Computed values

Formula, Space group, Functional, Formation energy [eV per atom]
C40 WAl₂, -, r2SCAN meta-GGA, -0.02
La₂Co₂Zn₃, C2/m, r2SCAN meta-GGA, -0.12